Simulation summary

Q: What does GGA-PBEsol give for a vanadium substitutional on Ti in cubic perovskite STO (doped with 25% vanadium) (remark: doubtful: the moment doesn't fit the electron count, so bands are partly filled on this k-mesh)?
A: The net spin moment of the cell is 0.724 μB and the largest spin moment on one atom is 0.408 μB.

Task: estimate the GGA-PBEsol result for a neutral vanadium-on-Al antisite defect in tetragonal VAlSe4 [I-4] (30-atom simulation cell, +1.2% equibiaxial strain parallel to (001)).
Answer: net spin moment of the cell 2 μB and largest spin moment on one atom 0.929 μB

Task: estimate the GGA-PBEsol result for a neutral missing Ti atom (site 2 of 2) in monoclinic Ti3SrBa2O9 [Pm] (simulation box of 30 atoms) (remark: doubtful: it relaxed to a cell whose proportions differ from the given one's by over 8%).
Answer: net spin moment of the cell 4.001 μB and largest spin moment on one atom 0.369 μB

Task: estimate the HSE06 hybrid DFT result for N substituting for S in HfSnSSe3 [P3m1] (1 in 4) (remark: doubtful).
Answer: net spin moment of the cell 0.498 μB and largest spin moment on one atom 0.092 μB

Task: estimate the RPBE result for a neutral missing Zr atom in rhombohedral ZrLi2TeO6 [R3] (simulation box of 40 atoms).
Answer: net spin moment of the cell 4 μB and largest spin moment on one atom 0.370 μB

Task: estimate the GGA-PBE result for a Te substitutional on Cl in a sheet of PbCl2 (lead(II) chloride) (doped with 12.5% tellurium).
Answer: net spin moment of the cell 1 μB and largest spin moment on one atom 0.409 μB

Task: estimate the RPBE result for a P substitutional on Se in rhombohedral B2CSe [R3m] (substituted fraction x = 1/7) (remark: doubtful).
Answer: net spin moment of the cell 0.308 μB and largest spin moment on one atom 0.029 μB

Q: What does r2SCAN meta-GGA give for a neutral missing N atom (site 5 of 6) in trigonal Al2GaN3 [P3m1] (simulation box of 48 atoms) (remark: doubtful)?
A: The net spin moment of the cell is 0.188 μB and the largest spin moment on one atom is 0.006 μB.

Q: What does PBE+D3(BJ) give for a neutral P vacancy in AsPS3 [P21/c] (40-atom cell)?
A: The net spin moment of the cell is 1 μB and the largest spin moment on one atom is 0.284 μB.

Q: What does GGA-PBEsol give for a P substitutional on O in tetragonal Ag2CaGeO4 [I-42m] (substituted fraction x = 1/16) (remark: doubtful)?
A: The net spin moment of the cell is 0.333 μB and the largest spin moment on one atom is 0.051 μB.

Task: estimate the GGA-PBE result for Y substituting for Ba in BaSrF4 [R-3m] (1 in 4) (remark: doubtful).
Answer: net spin moment of the cell 0.111 μB and largest spin moment on one atom 0.003 μB

Q: What does RPBE+D3 give for a neutral missing Al atom (site 2 of 3) in monoclinic ordered In0.25Al0.75N [Cm] (simulation box of 32 atoms) (remark: doubtful: the moment doesn't fit the electron count, so bands are partly filled on this k-mesh)?
A: The net spin moment of the cell is 1.811 μB and the largest spin moment on one atom is 0.432 μB.